Formula, System, Theory, Remark, "ΔE_seg for the lowest-energy segregation site, bulk RhAl substitutional reference (negative = attractive) [eV]"
Σ5 (310)[001] symmetric tilt coincidence-site-lattice boundary in CsCl-type RhAl with Rh occupying the Al site, one antisite atom per 0.84 nm², GGA-PBEsol, not checked against measurements, -0.95